Simulation summary

1. RbSn2Ge3 (space group C2/m): DFT (r2SCAN) D_calc 5.44 g/cm³, E_coh per atom 3.20 eV atom⁻¹, DOS at EF 0.216 per eV per atom
2. orthorhombic YCu₂Al₅ (space group Immm): DFT (r2SCAN) D_calc 4.37 g/cm³, E_hull (compound itself excluded from the hull) 12 meV per atom, E_coh per atom 4.11 eV atom⁻¹, DOS at EF 0.27 per eV per atom
3. monoclinic Ta₆S: DFT (r2SCAN) D_calc 15.16 g/cm³, E_hull (compound itself excluded from the hull) 2 meV per atom, E_coh per atom 7.50 eV atom⁻¹, DOS at EF 0.55 per eV per atom [measured: density 15.18 g/cm³ (X-ray density)]
4. trigonal YPtNbO₆ (space group P3̄1c): DFT (r2SCAN) D_calc 6.84 g/cm³, E_coh per atom 6.12 eV atom⁻¹
5. monoclinic GaHf₆N₃ (space group P2₁/m): DFT (r2SCAN) D_calc 12.85 g/cm³, E_hull (compound itself excluded from the hull) 104 meV per atom, E_coh per atom 6.80 eV atom⁻¹, DOS at EF 0.44 per eV per atom
6. triclinic Sr₁₆Cr₇W₈SbO₄₈ (space group P1): r2SCAN+U D_calc 6.93 g/cm³, E_hull (compound itself excluded from the hull) 57 meV per atom
7. BaPbSb2(PO4)4(P2O7) (space group P3): r2SCAN+rVV10 D_calc 4.42 g/cm³, E_hull (compound itself excluded from the hull) 55 meV per atom, E_coh per atom 5.12 eV atom⁻¹
8. monoclinic Cu₂SiSe₃ (space group Cc): DFT (r2SCAN) D_calc 5.26 g/cm³, E_hull (compound itself excluded from the hull) 18 meV per atom, E_coh per atom 3.70 eV atom⁻¹ [measured: density 5.15 g/cm³ (β, monoclinic)]
9. Ba2GaTaO6 (space group Fm-3m): DFT (r2SCAN) D_calc 7.88 g/cm³, E_hull (compound itself excluded from the hull) -13 meV per atom, E_coh per atom 6.20 eV atom⁻¹
10. cubic ordered Rb₀.₅K₀.₅WO₃ (space group Fm3̄m): DFT (r2SCAN) D_calc 7.95 g/cm³, E_hull (compound itself excluded from the hull) 47 meV per atom, E_coh per atom 5.73 eV atom⁻¹, DOS at EF 0.20 per eV per atom
11. tetragonal TiNi₂Rh (space group P4/mmm): DFT (r2SCAN) D_calc 9.03 g/cm³, E_hull (compound itself excluded from the hull) -13 meV per atom, E_coh per atom 5.41 eV atom⁻¹, DOS at EF 0.46 per eV per atom
12. 15R-SiC (space group R3m): DFT (r2SCAN) D_calc 3.22 g/cm³, E_hull (compound itself excluded from the hull) -297 meV per atom, E_coh per atom 6.44 eV atom⁻¹ [measured: density 3.21 g/cm³ (15R); SiC (phase not stated): cohesive energy 6.34 eV per atom]
13. LiSr4BiTe3 (space group P63/mmc): r2SCAN+rVV10 D_calc 5.07 g/cm³, E_hull (compound itself excluded from the hull) 9 meV per atom, E_coh per atom 3.84 eV atom⁻¹
14. trigonal CaAl₂S₄ (space group P3̄m1): DFT (r2SCAN) D_calc 2.32 g/cm³, E_hull (compound itself excluded from the hull) 114 meV per atom, E_coh per atom 4.54 eV atom⁻¹
15. triclinic Ni₁₅MnO₁₆ (space group P1̄): r2SCAN+U D_calc 6.68 g/cm³, E_hull (compound itself excluded from the hull) 5 meV per atom
16. trigonal ScHfO₂ (space group P3̄m1): DFT (r2SCAN) D_calc 8.32 g/cm³, E_hull (compound itself excluded from the hull) 142 meV per atom, E_coh per atom 7.01 eV atom⁻¹, DOS at EF 0.14 per eV per atom
17. monoclinic NaLi₁₀Ca₄NbSi₄S₂₀ (space group C2): r2SCAN+rVV10 D_calc 2.33 g/cm³, E_hull (compound itself excluded from the hull) 24 meV per atom, E_coh per atom 4.32 eV atom⁻¹
18. theta-TaN, treated as non-magnetic: DFT (r2SCAN) D_calc 15.03 g/cm³, E_coh per atom 7.67 eV atom⁻¹, DOS at EF 0.027 per eV per atom [measured: TaN (hexagonal, P-62m): density 14.1 g/cm³ (directly measured, not X-ray density), cohesive energy 7.8 eV per atom (atomization enthalpy at 298 K, thermochemical cycle)]
19. Na3VSe4 (space group P-421c): r2SCAN+rVV10 D_calc 3.73 g/cm³, E_hull (compound itself excluded from the hull) -9 meV per atom, E_coh per atom 3.47 eV atom⁻¹
20. eta-Nb₃Ni₂Si: DFT (r2SCAN) D_calc 8.12 g/cm³, E_hull (compound itself excluded from the hull) 56 meV per atom, DOS at EF 0.72 per eV per atom
21. tetragonal PrB₄ (space group P4/mbm): DFT (r2SCAN) D_calc 5.57 g/cm³, E_hull (compound itself excluded from the hull) -57 meV per atom, DOS at EF 0.09 per eV per atom [measured: density 5.66 g/cm³ (X-ray lattice parameters)]
22. tetragonal Ac₈Rh₃Pd₂₁ (space group P4/mmm): DFT (r2SCAN) D_calc 11.56 g/cm³, E_hull (compound itself excluded from the hull) 55 meV per atom, E_coh per atom 4.74 eV atom⁻¹, DOS at EF 0.44 per eV per atom
23. triclinic Sr₁₆AuZr₇O₃₂ (space group P1̄): r2SCAN0 D_calc 5.40 g/cm³
24. Cu12Sb3AsS16 (space group Amm2): r2SCAN+rVV10 D_calc 4.73 g/cm³, E_hull (compound itself excluded from the hull) 20 meV per atom, E_coh per atom 3.75 eV atom⁻¹, DOS at EF 0.09 per eV per atom